- c-boron nitride, Be incorporated on the B sublattice complexed with interstitial H, charge -1, spin 1/2, about C3v symmetry, nucleus: N with 4 B at 1.55 to 1.57 Å, 3.19 Å from the atom with the most spin, mean of 3 alike: HSE (remark: this charge is never the stable one) isotropic hyperfine parameter A_iso of ¹⁴N 6.98 MHz, dipolar hyperfine coupling T of ¹⁴N (A∥ = A_iso + 2T) 0.48 MHz, ¹⁴N nuclear quadrupole coupling constant -0.29 MHz, electric field gradient asymmetry parameter 0.11, N↑ − N↓ in the atom's Voronoi cell 0.008 electrons, site-projected net spin of s character (PAW sphere) 0.002 electrons